DFT results

cubic Fe (Im-3m, no. 229), Fe-site Ni impurity at the edge dislocation (b = 1/2⟨111⟩), 1/2⟨111⟩(110) slip system, dislocation line along ⟨112⟩, one defect every 7.0 Å along the dislocation by RPBE (remark: functionals differ widely in iron) -> Hirshfeld magnetic moment of Ni in the bulk 0.92 μB